Simulation summary

Y3Bi4O8Br5 [P4mm]
functional: r2SCAN+D4
ΔE_f: -2.2 eV/atom

RbBaInTe3 [Cmcm, #63]
functional: GGA-PBE
ΔE_f: -1.1 eV/atom

Sr2CoO3 [C2/m, #12]
functional: r2SCAN+U
ΔE_f: -2.4 eV/atom

RbCuF4 [P-62m]
functional: r²SCAN
ΔE_f: -2.2 eV/atom

ZnBeS2 [P3m1, #156]
functional: vdW-DF3-opt2
ΔE_f: -1.0 eV/atom

K2NaInSb2 [Ibam]
functional: GGA-PBE
ΔE_f: -0.5 eV/atom

α-Na2MgPb
functional: GGA-PBE
ΔE_f: -0.2 eV/atom

barite-type BaMnO4
functional: r²SCAN
ΔE_f: -2.2 eV/atom
experimental value: formation enthalpy -282 kcal/mol

La2Hf2Ta2N5 [R-3m, #166]
functional: r²SCAN
ΔE_f: -1.4 eV/atom

Lu3Cd [P6_3/mmc, #194]
functional: r²SCAN
ΔE_f: -0.1 eV/atom

Ce3Cu3Sb4 [I-43d, #220]
functional: r2SCAN+rVV10
ΔE_f: -0.9 eV/atom

Mn6Pt7Ga2 [I4mm, #107]
functional: r²SCAN
ΔE_f: -0.7 eV/atom